| Compound | Space group | System | Functional | Remark | Result |
|---|---|---|---|---|---|
| amorphous phase of HfSiO₄ | - | one triplet O2 molecule, at one cell's bottleneck, in a ring of 4 Hf, 2 Si and 6 O atoms, centred 1.99 Å from the nearest atom of the undisturbed glass, closest contact O to O 2.45 Å | r2SCAN on r2SCAN+rVV10 geometries | not checked against measurements; a learned potential made the glass; the search can miss sites where the gas takes an electron or reacts | barrier to permeation (highest point of the easiest path through the glass, relative to the free gas) 1.21 eV; barrier to diffusion (highest point of the easiest path through the glass, relative to the lowest site) 1.36 eV |
| W(110) (clean surface) | - | reaction Hacac → C5H7O2* + H* (by C-H scission; Hacac = acetylacetone (enol)), 1.13 nm² cell | r2SCAN+rVV10 | - | Bader charge of the reacting W atom at the transition state 0.29 e; Bader charge of the reacting C atom at the transition state -0.13 e; Bader charge of the reacting H atom at the transition state -0.16 e |
| Cl(ads) on the (Al,Ir)-terminated (110) face of IrAl | - | 2.0 Cl atoms/nm², most stable site | r2SCAN+rVV10 on rescaled rev-vdW-DF2 geometries | the same calculation in rev-vdW-DF2 missed its lab check on pure metals | adsorption energy (Cl taken from gaseous HCl minus ½ H2, negative if exothermic) -0.99 eV |
| the gas-phase reaction Co(CO)2(NO)(N2) → Co(CO)(NO)(N2) + CO | - | - | a collision-limit estimate on ωB97M(2)//PBE0-D3(BJ) | not checked against measurements; the functionals disagree widely; far from the other functionals | log10 of an upper bound on the high-pressure rate constant in s⁻¹ (200 °C) -4.9; log10 of an upper bound on the high-pressure rate constant in s⁻¹ (300 °C) -0.9; log10 of an upper bound on the high-pressure rate constant in s⁻¹ (400 °C) 2.0 |
| aqueous-phase reaction of H₂F₃⁻ with SiH₂(SiH₃)-SiH₃ (Si cluster model) that breaks the Si-Si bond | - | 3 further explicit waters, etchant at 1 mol/L, associative path | ωB97M-V/SMD//B3LYP-D4 | this method missed its lab check | Gibbs energy of the reactant complex relative to the separated reactants (25 °C) 29.6 kJ/mol; Gibbs energy of the first transition state relative to the separated reactants (Si-F forms and 2 H transfers, 25 °C) 70.9 kJ/mol; Gibbs energy of the intermediate relative to the separated reactants (adduct, 25 °C) 64.4 kJ/mol; Gibbs energy of the second transition state relative to the separated reactants (Si-Si breaks and 2 H transfers, 25 °C) 100.3 kJ/mol; Gibbs energy of the product complex relative to the separated reactants (25 °C) -62.9 kJ/mol |
| MgCp2 adsorbed on Ru(0001), with a quarter layer of O in hcp hollows (2×2) | - | coverage 0.99 per nm², intact | r2SCAN+rVV10 | not checked against measurements; partly dissociated, with a bond stretched by over 18% | adsorption energy (negative if bound) -1.98 eV |
| perovskite BaTiO3 | - | (001) film at +2% biaxial strain, space group Amm2, pseudocubic axes a ≤ b | DFT-PBEsol | not checked against measurements | lattice constant a 4.070 Å; lattice constant b 4.070 Å; lattice constant c 3.911 Å; volume per formula unit 64.78 Å³; mean bond angle at the anions that join octahedra 171.0 degrees |
| gas-phase dissociative electron attachment e⁻ + InH3(OMe2) → InH2(OMe2)⁻ (as loosely held pieces) + H | - | - | CCSD(T)//ωB97X-D3(BJ) | not checked against measurements | thermochemical threshold energy at 0 K 2.01 eV |
| Li5Ni3N3 | P-62m | - | PBEsol + Boltzmann transport | the same calculation in r2SCAN missed its lab check | phonon-limited resistivity at 673 K (along a) 149 μΩ cm; phonon-limited resistivity at 673 K (along c) 3.05 μΩ cm; phonon-limited resistivity at 673 K (averaged over directions) 8.78 μΩ cm |
| amorphous In-Ga-Zn oxide (In:Ga:Zn = 2:2:1) | - | O atom (bonded to 2 In and 1 Ga at 1.85 to 2.24 Å), defect-free, quenched sample 1 | HSE06 on r2SCAN geometries | such values missed their lab check; a learned potential made the glass | quadrupole coupling C_Q of ¹⁷O 5.10 MHz |
| pseudomorphic Mo/Ta(110) | - | 2 monolayers | r2SCAN+rVV10 | - | work function 4.54 eV; shortest distance from the first layer to substrate Ta 2.77 Å; Bader charge per atom of the first layer -0.11 e; magnitude of the top layer's Hirshfeld spin moment per atom 0.00 μB; top layer's d-band centre relative to the Fermi level -0.02 eV |
| gas-phase reaction AlH2(tBu) → AlH + isobutane | - | - | transition-state theory on PBE0-D3(BJ) | not checked against measurements | log10 of the high-pressure rate constant in s⁻¹ (200 °C) -11.1; log10 of the high-pressure rate constant in s⁻¹ (300 °C) -6.9; log10 of the high-pressure rate constant in s⁻¹ (400 °C) -3.9 |
| the gas-phase ion-pair formation e⁻ + V(SH)4 → V(SH)3⁺ + SH⁻ + e⁻ | - | - | CCSD(T)//ωB97X-D3(BJ) | not checked against measurements; some of this molecule's thresholds have a large triples correction; spin-contaminated | thermochemical threshold energy at 0 K 8.62 eV |
| isolated neutral Ni–Tl atom pair | - | lowest electronic state found, relative to the separate atoms | scalar-relativistic ωB97M-V | not checked against measurements; lacks spin-orbit coupling, which matters here | interaction energy (1 Å apart) 186.5 eV; interaction energy (1.1 Å apart) 119.7 eV; interaction energy (1.2 Å apart) 77.02 eV; interaction energy (1.3 Å apart) 49.29 eV; interaction energy (1.4 Å apart) 31.52 eV; interaction energy (1.5 Å apart) 19.89 eV |
| F-43m 3C-SiC with Ge impurities filling 3.12% of the C sites (N_Ge = 1.5×10²¹ cm⁻³) | - | periodic array of neutral dopants, at the undoped r2SCAN lattice, no spin-orbit coupling | TASK on r2SCAN geometries | not checked against measurements | shift on doping of the lowest level into which the conduction band edge splits -0.233 eV; spectral weight of the lowest level into which the conduction band edge splits 32 %; shift on doping of the second-lowest level into which the conduction band edge splits 0.078 eV; spectral weight of the second-lowest level into which the conduction band edge splits 66 % |
| the reaction SiH* → H* + Si* on Mo(110) precovered with 7.1 SiCl per nm² | - | 1.12 nm² cell | harmonic transition-state theory on RPBE//rev-vdW-DF2 | the barrier may be far too high, as the top wasn't joined to the reactant; no saddle, as the path falls straight to the products | log10 of the forward rate constant in s⁻¹ (200 °C) -6.8; log10 of the forward rate constant in s⁻¹ (300 °C) -3.3; log10 of the forward rate constant in s⁻¹ (400 °C) -0.9; log10 of the backward rate constant in s⁻¹ (300 °C, per site at unit coverages) 3.3 |